crystal & symmetry & case & method & minimum F-Ru distance [Å] & distance of the fluorine atom from its nominal lattice position [Å] \\
\hline
ruthenium metal & P6$_3$/mmc, no. 194 & defect pair of copper and off-center fluorine, each replacing one ruthenium atom,, 96-site supercell, pair separation 2.23 Å, lattice-site separation 2.65 Å, 2 common host neighbors, F coordinated by 2 Ru & r2SCAN & 2.13 & 0.74 \\